Calculated properties

ordered Si₁.₅Ge₀.₅C(110) slab in C222₁, 4.5 Å thick film / GGA-PBE / EA: 4.02 eV
In3PSb2 in Imm2, (010) surface, 6.7 Å film / GGA-PBE (remark: doubtful: it includes the strain energy of another functional's geometry) / specific surface energy: 0.40 J/m^2